DFT results

With r2SCAN, we obtain for Cl substituting for O (site 6 of 6) in CaLaFeSnO6 (Pc) (1 in 24) (remark: not the ground state) an energy of substitution of 3.0 eV. With r²SCAN+SOC, we obtain for a Mo atom occupying a vanadium lattice site (Mo_V) in ZrV2B2 (I4/mmm) (on 1 of 10 sublattice sites) an energy of substitution of 0.2 eV. Calculations on a Pt atom occupying a Rh lattice site (Pt_Rh) (9-fold site) in Rh2Al5 (P63/mmc) (on 1 of 8 sublattice sites) with r2SCAN yield an energy of substitution of 0.1 eV. Calculations on Mg substituting for Ta in TaSi2 (P3112) (1 in 9) with r2SCAN yield an energy of substitution of 2.7 eV. Calculations on a Pb atom occupying an In lattice site (Pb_In) (site 2 of 2) in Mg12RhIn3 (P4/mmm) (on 1 of 6 sublattice sites) with r2SCAN yield an energy of substitution of 0.0 eV. With HSE06, we obtain for a Ni atom occupying a Cu lattice site (Ni_Cu) in Hf4CuGaC2 (P-6m2) (on 1 of 4 sublattice sites) (remark: doubtful: it includes the strain energy of another functional's geometry) an energy of substitution of -0.4 eV. Calculations on a Mn atom occupying a Ti lattice site (Mn_Ti) in tetragonal dimagnesium titanate (on 1 of 4 sublattice sites) with SOGGA yield an energy of substitution of 4.1 eV. Calculations on a Hf atom occupying a Ni lattice site (Hf_Ni) in Ni2SiO4 (nickel(II) orthosilicate) (Fd-3m) (on 1 of 8 sublattice sites) with HSE06 (remark: doubtful: it includes the strain energy of another functional's geometry) yield an energy of substitution of -0.8 eV. Calculations on P substituting for S (site 2 of 2) in Ga3Se2S (P3m1) (1 in 6) with r²SCAN+rVV10 yield an energy of substitution of 1.8 eV. Calculations on a Pd atom occupying a Cd lattice site (Pd_Cd) in Cd2GeAs4 (Pnma) (on 1 of 8 sublattice sites) with SevenNet-l3i5 (machine-learned potential) yield an energy of substitution of 0.1 eV. Calculations on Pb substituting for Ga (next to 3 N) in GaAlNAs (Cm) (1 in 9) with PET-MAD-S 1.6 (machine-learned potential) yield an energy of substitution of 1.8 eV. Calculations on a W atom occupying a Mo lattice site (W_Mo) in V5MoFe2 (I4/mmm) (on 1 of 4 sublattice sites) with HSE06 yield an energy of substitution of 0.3 eV.